First-principles data

monoclinic zirconium(IV) oxide (P21/c), Se substitutional on O, charge -1, spin 1/2, on the O site with 3 Zr at a mean 2.09 Å, about C1 symmetry, nucleus: Zr with 6 O at 2.14 to 2.27 Å and 1 Se at 2.49 Å, with the most spin by PBEsol on HSE06 geometries (remark: not checked against measurements) => quadrupolar coupling constant of ⁹¹Zr -24.9 MHz
ordered Hf0.5Zr0.5O2 (Pc), complex formed by an Al substitutional on Zr and a F substitutional on O, polar orthorhombic phase, Hf and Zr in alternate (001) planes, charge -1, spin 1/2, on the O site with 1 Hf and 2 Zr at a mean 2.11 Å, about C1 symmetry, nucleus: Zr with 7 O at 2.06 to 2.29 Å, 3.49 Å from the atom with the most spin by DFT-HSE06 (remark: not checked against measurements) => quadrupolar coupling constant of ⁹¹Zr -18.9 MHz, quadrupolar asymmetry parameter η_Q 0.80